Calculated properties

monoclinic AuMnO3(100) slab in P21/m, No. 11, 17.8 Å slab by GAM (remark: not the ground state) -> largest single-site spin moment (m_max) 3.778 μB